First-principles data

amorphous InGaO_x (In/Ga = 1/2), O atom (bonded to 3 In and 1 Ga at 1.91 to 2.21 Å), non-defective cell, melt-quench realization 5 by DFT (r2SCAN) (remark: such values missed their lab check; a learned potential made the glass) -> NQCC C_Q for ¹⁷O 1.40 MHz, electric-field-gradient (EFG) asymmetry η 0.79
hafnium zirconium oxide HfZrO4 in Pc, (H_i–Y_Zr) defect complex, ordered alloy, lowest-energy configuration for each charge state by DFT (r2SCAN) (remark: not checked against measurements) -> trap level E_t − E_v (0/-2) 3.21 eV, pressure coefficient of the (0/-2) transition level relative to the valence band maximum 5 meV/GPa, ∂(E_CBM − ε(0/-2))/∂P 8 meV/GPa
interstitial H near the SiO2/Si(001) interface under 1.5% biaxial compressive strain, 1.4 Å from interface 1 in a-SiO2, bonded to 1 Si for q = +1 and to 1 O for q = -1 by hybrid DFT (HSE06) (remark: one site in one model; its rebonding leaves an atom further out short of a bond; the H stays a proton, with its electrons on the stack's own atoms) -> net spin magnetic moment in charge state -1 0.00 Bohr magnetons, nearest-neighbor distance of the H atom, to O, charge state -1 0.959 Å, IAO partial charge on H (charge state -1) 0.38 e
the reaction CO2* → CO* + O* on Ir(211) precovered with 7.3 CO per nm², 1.09 nm² cell by RPBE//rev-vdW-DF2 (remark: the layer rearranges into a lower form than its reference; the layer has a lower arrangement that the search missed; the barrier may be too high, as the path starts above the reactants' lowest state; counts from the reactant's rearranged layer; the reactant is unbound in this method, so this means little) -> activation energy from the adsorbed reactant 0.82 eV
amorphous SiO2 with 4.1 OH per nm², reaction O-H* + O-GaCl2* → (O)2GaCl* + HCl (later ligand exchange; following O-H* + GaCl3 → O-GaCl2* + HCl; the grafted Ga is bonded to one O and one OH of the surface), 1.45 nm² cell by HSE06-D3(BJ)//r2SCAN+rVV10 (remark: not checked against measurements; one patch of a glass that a learned potential made; other bonds change too) -> ΔE_rxn (to separated products) 1.85 eV, ΔE to the adsorbed products (before desorption) 1.13 eV, E_des of the gas-phase product 0.72 eV
wurtzite ZnO containing 8.33 at.% beryllium relative to total cations, film orientation (0001), +2% biaxial strain, single quasi-random Zn44Be4O48 supercell, lowest unconstrained path located for switching 48 formula units by r2SCAN+rVV10 -> cell volume per cation at the saddle point 23.01 Å3, c/a at the transition state 1.560, computed bandgap (at the transition state) 1.48 eV
cation-deficient wurtzite ZnO with 2.08% of cation sites vacant to compensate Ge on 2.08% of cation sites, cell and ions relaxed to zero stress, single Zn46GeO48 SQS cell by DFT (PBEsol) (remark: not checked against measurements) -> thickness-extensional coupling factor squared, k_t² 6.9 %
initially bare (100) surface of NbN after N→O exchange of 10.3 per nm², removal of one surface atom as NbO2(g), periodic surface cell, 0.78 nm² in area by rev-vdW-DF2//r2SCAN+rVV10 (remark: not checked against measurements; a rebuilt layer, which a real surface needn't reach; an upper bound) -> removal energy at the easiest site found, with any ligands taken from the surface 6.02 eV
hydroxyl-covered (0001) face of alpha-Al2O3 bearing 15.3 bridged OH groups per square nanometre, C atom (in a molecule with no bond to the surface; bonded to N and 2 C; C-N 1.36 Å, C-C 1.40 to 1.41 Å) of intact adsorbed benzotriazole, 0.73 nm⁻² coverage by HSE06 ΔSCF on r2SCAN+rVV10 geometries (remark: its lab check passed, but had no case like this) -> BE(C 1s) relative to E_vac of the surface prior to adsorption (single-line experimental calibration) 290.54 eV
clean TiN(100), O atom (in CO; bonded to C) of the adsorbed product of the step CoCp(CO)2 → Co(C5H5)(CO)* + CO*, 0.86 nm⁻² coverage by r2SCAN ΔSCF on r2SCAN+rVV10 geometries (remark: its lab check passed, but had no case like this; the product may have lower forms) -> O 1s core-level binding energy (CLBE, Fermi-level reference, aligned to one measured peak) 533.11 eV
bare monoclinic HfO2(-111), reaction TaCl5 → TaCl4* + Cl* (dissociative adsorption), 1.31 nm² cell by r2SCAN+rVV10 -> computed HOMO–LUMO gap of the thin slab before reaction (including surface states) 4.52 eV, computed HOMO–LUMO gap of the thin slab at the TS (including surface states) 2.49 eV, computed E_LUMO − E_HOMO of the thin slab with the products on the surface (surface states counted) 2.76 eV
La-decorated O vacancy (2 La for 2 adjacent Hf) near the interface of m-HfO2(001) on a-SiO2, 0.7 Å from interface 1 in m-HfO2 by hybrid DFT (HSE06) (remark: one site in one model; a metastable level; involves a charge at which the stack's own anions bond to each other; this method missed its lab check) -> E(+2/+1) − E_v, m-HfO2 0.81 eV
rutile SnO2 in P42/mnm, (Nb_Sn–Al_Sn) defect complex, most favourable atomic arrangement for each defect charge by HSEsol (remark: not checked against measurements) -> lowest principal elastic dipole moment at charge 0 (positive sign: defect expands the lattice) -19.0 eV, intermediate principal elastic dipole component, charge 0 (sign convention: positive = expansive) -14.1 eV, largest principal value of the elastic dipole tensor in charge state 0 (positive for lattice expansion) -9.7 eV
gas-phase dissociation PdCpH → PdH + Cp by PBE0-D3(BJ)//ωB97X-D3(BJ) (remark: not checked against measurements) -> bond dissociation energy (BDE) at 0 K 1.94 eV
substitutional Mn (on Co sites) at the Σ9 (221)[1-10] symmetric tilt grain boundary of cubic fluorite CoSi2, 1 solute atom per 1.27 nm² by DFT (r2SCAN) (remark: not checked against measurements; a lower, rearranged form isn't counted; the fracture surfaces are metastable) -> Δ(2γ_int) per solute atom in the Rice-Wang model, solute at its most stable site on either fracture surface (negative = embrittling) -0.82 eV, areal change in separation energy caused by the solute, for the most favorable site on either fracture surface -0.10 J m-2, solute segregation energy to the free surface of CoSi2, substitutional bulk reference, most favourable site on either fracture surface (negative favours segregation) -1.41 eV
In2O3 in the amorphous phase, O atom (bonded to 4 In; to 3 In without the defect; 2.37 Å from the defect) at interstitial H (charge -1; as H on metal; nearest metals In at 1.8 Å, In at 2.0 Å, In at 2.9 Å, In at 3.1 Å and In at 3.1 Å) by LAK on r2SCAN geometries (remark: such values missed their lab check; a learned potential made the glass; usually not the lowest form at this charge; includes a lasting rearrangement of the glass) -> NQCC C_Q for ¹⁷O 3.52 MHz
clean Cu(100) surface, surface Cu atom (bonded to 8 Cu, and to N of the adsorbate; 0.1 Å above the adsorbate-free surface's top heavy atom) beside intact adsorbed aniline, 0.99 nm⁻² coverage by r2SCAN+rVV10 -> d_min(Cu–Cu) 2.49 Å, max. Cu-Cu bond distance 2.59 Å, Cu–N(ads) bond length 2.23 Å
clean Mo(110) surface, band of the C-H stretch of CH3 bonded to three Mo (one mode per cell) at the reacting site after the step OMe* → O* + CH3* (earlier: OMe is adsorbed alone), computational cell 1.1 nm² in area by r2SCAN+rVV10 (remark: the product may have lower forms) -> mean bond distance of the stretching bonds 1.097 Å, Cartesian force constant of the bonded pair projected onto the bond axis 29.6 eV/Å²
wurtzite-phase Ga0.67Sc0.33N (0001) layer between two grounded Ru-terminated RuAl (001) contacts, 8 cation planes thick, ordered alloy with zigzag chains of the rarer cation, CsCl-type RuAl strained to fit the film, single domain, at the interface that the polarization points away from by r2SCAN+rVV10 (remark: not checked against measurements; an interface reacted) -> Sc(film)–Ru(electrode) contacts per unit interface area 12.9 per nm², min. contact length (film Sc to electrode Ru) 2.72 Å, mean contact distance d(Sc_film–Ru_electrode) 3.17 Å
amorphous AlOF, ligand transfer F* + HBr → Br* + HF, which hands Br to a top Al atom (originally bonded to 4 F and 2 O), 1.39 nm² cell by transition-state theory on rev-vdW-DF2//r2SCAN+rVV10 (remark: r2SCAN+rVV10 missed its lab check on barriers; a higher saddle may lie on the way; one site of one small amorphous model; the barrier may be largely the molecule's release from another site; the products lie above the transition state; the starting site has a lower form) -> base-10 logarithm of the forward rate per unoccupied site in s⁻¹, from the gas at 1 Torr, 150 °C -2.2, base-10 logarithm of the forward rate per unoccupied site in s⁻¹, from the gas at 1 Torr, 250 °C -1.4, base-10 logarithm of the forward rate per unoccupied site in s⁻¹, from the gas at 1 Torr, 350 °C -0.9, log10 of the rate coefficient in s⁻¹ for crossing the activation barrier from the adsorbed state, 150 °C 3.4, log10 of the rate coefficient in s⁻¹ for crossing the activation barrier from the adsorbed state, 250 °C 5.1, log10 of the rate coefficient in s⁻¹ for crossing the activation barrier from the adsorbed state, 350 °C 6.3
electrode reaction [AsO3(C6H5O2)]²⁻ + 2H⁺ + 2e⁻ ⇄ [AsO(C6H4O2)(OH)]²⁻ + H2O (aqueous), ligand, in any protonation state: catecholate by PBE0-D3(BJ)/SMD//B3LYP-D4 with no outer waters (remark: the same calculation in ωB97M-V/SMD missed its lab check; the method's mean absolute error on like measurements is 0.38 V) -> E°_red (vs. SHE) 0.25 V
isolated AlN(10-10) slab of 6 cation planes built from the P6_3mc wurtzite phase, p(3×2), clean surfaces, 1 Y on Al sites per 92 Å², dopants in the top cation layer by one-shot HSE06 on r2SCAN+rVV10 orbitals and geometries (remark: not checked against measurements; the k-mesh can miss a band edge) -> ionization energy (IE) on the side nearer the dopant atoms 5.44 eV, ionization energy (IE) on the side opposite the dopants 6.31 eV, surface electron affinity on the side of the slab closer to the dopants 1.89 eV, χ (surface far from the dopants) 2.77 eV, computed bandgap (counting any surface states) 3.55 eV
gallium phosphide GaP, Pt_Ga, overall spin moment 2 μB when the defect charge is +1, 3 μB when it is 0 by HISS (remark: the spin is unsure; such values missed their lab check) -> 0 K emission peak width (FWHM) for capture of a CBM electron by the +1 charge state 0.15 eV
SiC in P63mc, O_C at an a-type edge threading dislocation, 4H, Burgers vector b = 1/3⟨11-20⟩, dislocation line ∥ [0001], (1-100) glide plane, most stable core found, one defect every 10.1 Å along the dislocation by DFT (r2SCAN) (remark: this method missed its lab check in Si; may not be converged with the cell's size; a better reconstructed core would probably bind less) -> defect–dislocation binding energy at midgap E_F, q = 0 at the core and q = +2 in the bulk, positive for attraction 4.82 eV, defect–dislocation binding energy for q = +2, positive for attraction 3.25 eV, defect–dislocation binding energy for q = +1, positive for attraction 4.70 eV, defect–dislocation binding energy for q = 0, positive for attraction 5.87 eV